DFT results

Calculations on Cs4Fe2O5 (cesium iron oxide) [#150] with r²SCAN+rVV10 yield a net magnetic moment of 0.0 μB/atom.
Calculations on LaBi2O4Br [#123] with r2SCAN meta-GGA yield a net magnetic moment of 0.0 μB/atom.